## hydroxylated monoclinic ZrO2(-111), with 4.5 bridging OH per nm², N atom (bonded to 2 H and N, and to Zr of the surface) of intact adsorbed N2H4, coverage 0.75 per nm²
r2SCAN+rVV10 results
shortest N–H bond length: 1.01 Å
distance from N to its farthest bonded H neighbor: 1.02 Å
bond distance R(N–N): 1.44 Å
bond length between adsorbate N and surface Zr: 2.41 Å
height above the topmost non-hydrogen atom of the adsorbate-free surface: 0.8 Å

## Si(100)-(2×1), with one NH2 and one H on each dimer, and every NH2 on the same side of the row, surface N atom (bonded to 2 H and Si, and to Al of the adsorbate; donating an H bond to N; level with the adsorbate-free surface's top heavy atom) beside intact adsorbed AlMe2(OiPr), coverage 0.85 per nm²
r2SCAN+rVV10 results
shortest N–H bond length: 1.02 Å
distance from N to its farthest bonded H neighbor: 1.03 Å
d_N-Si: 1.82 Å
bond length between surface N and adsorbate Al: 2.02 Å
H···N hydrogen-bond length (as donor): 2.24 Å